Calculated properties

compound	symmetry	case	theory	remark	result
BaCrO4Sr	P21/m	(100) slab, d_slab = 11.1 Å	DFT-r2SCAN	-	net magnetization 0.29 μB per atom
WMoGe2Si2	P4/mmm	-	DFT (LDA)	-	density of states N(E) averaged over approximately EF ± 0.4 eV 0.200 states/eV per atom
Sb6SeTe8	-	atomically thin sheet	LAK	-	electron affinity (EA) 4.12 eV
Cs2RbAsF6	Fm-3m	In substituting for As, 1 in 4	DFT-HSE06	-	calculated width of the largest electronic gap close to EF 5.170 eV; calculated energy gap between occupied and unoccupied states 5.170 eV
AgBr3ClRb2	Amm2	neutral Cl monovacancy, 28-site supercell	DFT-r2SCAN	-	density of states N(E) averaged over approximately EF ± 0.4 eV 0.323 states/eV per atom
Ni3Pt	I4/mmm	-	PBEsol+SOC	-	density of states N(E) averaged over approximately EF ± 0.2 eV 1.631 states/eV per atom; maximum local spin moment 0.677 μB; largest magnitude of the atomic orbital moment μL 0.102 μB
BiGe3Sc8Te4	R-3m	-	DFT-r2SCAN	-	density of states N(E) averaged over approximately EF ± 0.4 eV 0.253 states/eV per atom
Sr2Ag4SbAs3	C222	P substituting for As (8-fold site), 1 in 9	DFT-r2SCAN	-	lattice parameter a 6.298 angstrom; lattice parameter b 6.336 angstrom; cell parameter along the c axis 11.55 angstrom; doped-site bond distance d_avg, averaged over the 8 nearest neighbours 2.921 angstrom; volume change per atom -0.624 %
BPSe4	I-4	(100) slab, d_slab = 11.2 Å	DFT-HSE06	-	calculated Eg (direct) 2.121 eV
ordered AgTe0.5SSe0.5	Cc	Po-on-Te substitution, 1 out of 8	HLE17	-	calculated width of the largest electronic gap close to EF 1.726 eV; calculated energy gap between occupied and unoccupied states 1.726 eV
TaRu3Co2Al4	Amm2	(010) surface, 8.4 Å film	DFT-HSE06	-	calculated band gap 0.00 eV
CdCs2K2P2	R-3m	(11-20) slab, d_slab = 11.5 Å	DFT-PBEsol	-	calculated band gap 0.61 eV
Hf3ZrS7Se	Pm	neutral S vacancy (site 1 of 7), 24-atom cell	rVV10	-	calculated energy gap between occupied and unoccupied states 0.000 eV
Hf6N7Zr	C2/m	C-on-N substitution (site 3 of 4), 1 out of 21	OFR2	doubtful: it includes the strain energy of another functional's geometry	substitution energy E_sub 1.24 eV
CaN2O4Ta2Zn	I-42m	-	r²SCAN50	-	calculated band gap 5.14 eV
TaW3N4	P-6m2	(11-20) surface, 4.3 Å film	DFT-r2SCAN	-	average distance from each atom to its closest neighbor 2.099 angstrom; film thickness (nucleus to nucleus) 2.721 angstrom; shortest interatomic distance 2.076 angstrom